{"compound": "substitutional Mn on the Al sublattice at the Σ3 (112)/[1-10] STGB in L1_2 Al3Sc", "system": "most open Al substitutional site, solute coverage 1/1.64 nm⁻²", "method": "r2SCAN", "remark": "not checked against measurements", "solute binding energy relative to a substitutional site in bulk Al3Sc, negative if bound [eV]": 0.11}